{"formula": "Cu2GaAlSe2S2", "sg": "C2, no. 5", "xc": "DFT (r2SCAN)", "energy above the hull (EAH) [meV/atom]": 30, "E_coh per atom [eV atom⁻¹]": 3.89, "calculated density [g/cm³]": 4.62}
{"formula": "MgIn2Te4", "sg": "R-3m", "case": "at 300 K", "xc": "r2SCAN+rVV10", "cutoff frequency for 50% of the phonon heat transport in 100 nm grains [cm^-1]": 40, "cutoff frequency for 90% of the phonon heat transport in 100 nm grains [cm^-1]": 65}